Relaxed structures from a DFT study of these cases:
- the etch step (*Ge)2(*GeCl)GeCl + Cl2(g) → (*Ge)(*GeCl)GeCl2 + *GeCl (Cl2 breaking the Ge-Ge back bond) on Ge(100)-(2×1), with one Cl on each dimer atom
- the etch step Cl2(g) → Cl (held as an anion, near the surface but with no covalent bond to it) + Cl (on the site's own Ge and its neighbour Ge), with the surface's Ge-Ge parted (the first reaction of Cl2 near the Ge-Ge back bond of (*Ge)2(*GeCl)GeCl) on Ge(100)-(2×1), with one Cl on each dimer atom

They can include metastable forms and reference structures, such as a clean host or a free molecule. Learned potentials proposed many of the starting structures, and made any amorphous part.

A slab (Cl10Ge56H16), relaxed in r2SCAN+rVV10 with the first 32 atoms held:
82
Lattice="11.3135 0 0 0 11.3135 0 0 0 27.5" pbc="T T F"
H 3.676 0.848 6.005
H 9.331 0.846 6
H 4.809 1.98 6.005
H 10.467 1.982 6
H 0.846 3.674 6
H 6.505 3.676 6.005
H 1.982 4.81 6
H 7.637 4.809 6.005
H 3.674 6.503 6
H 9.333 6.505 6.005
H 4.81 7.639 6
H 10.465 7.637 6.005
H 0.848 9.333 6.005
H 6.503 9.331 6
H 1.98 10.465 6.005
H 7.639 10.467 6
Ge 2.828 0 6.937
Ge 8.485 0 6.937
Ge 0 2.828 6.937
Ge 5.657 2.828 6.937
Ge 2.828 5.657 6.937
Ge 8.485 5.657 6.937
Ge 0 8.485 6.937
Ge 5.657 8.485 6.937
Ge 1.414 1.414 8.351
Ge 7.071 1.414 8.351
Ge 4.243 4.243 8.351
Ge 9.899 4.243 8.351
Ge 1.414 7.071 8.351
Ge 7.071 7.071 8.351
Ge 4.243 9.899 8.351
Ge 9.899 9.899 8.351
Ge 2.84 2.826 9.732
Ge 11.282 5.659 9.728
Ge 11.293 0.024 9.752
Ge 8.498 2.814 9.769
Ge 5.648 5.676 9.765
Ge 2.87 8.456 9.755
Ge 8.456 8.503 9.758
Ge 5.677 11.298 9.806
Ge 1.359 4.199 11.089
Ge 7.103 4.283 11.129
Ge 9.876 7.086 11.117
Ge 1.446 9.915 11.058
Ge 9.88 1.4 11.243
Ge 4.281 1.484 11.17
Ge 4.254 7.052 11.26
Ge 7.053 9.828 11.29
Ge 0.001 8.537 12.417
Ge 2.67 5.64 12.508
Ge 2.879 11.291 12.455
Ge 0.075 2.789 12.621
Ge 5.684 2.971 12.596
Ge 8.523 5.645 12.559
Ge 8.45 11.3 12.692
Ge 5.695 8.363 12.827
Ge 1.354 7.165 13.903
Ge 1.48 1.286 13.973
Ge 7.02 1.494 14.032
Ge 3.971 4.217 13.981
Ge 10.034 4.305 13.958
Ge 9.972 9.848 13.975
Ge 4.239 9.965 14.018
Ge 7.192 6.851 14.265
Ge 2.347 8.988 15.188
Ge 5.137 0.555 15.307
Ge 3.267 2.263 15.304
Ge 8.42 3.062 15.25
Cl 4.211 6.001 15.316
Ge 10.906 6.209 15.279
Ge 9.093 8.006 15.303
Ge 0.554 10.73 15.255
Ge 7.121 4.958 16.078
Cl 9.314 2.083 16.941
Cl 5.605 3.866 17.204
Cl 0.416 5.639 17.179
Cl 2.857 8.49 17.219
Cl 8.603 9.001 17.155
Cl 5.611 0.035 17.334
Cl 2.504 2.661 17.266
Cl 0.293 11.052 17.361
Cl 8.287 5.732 17.721
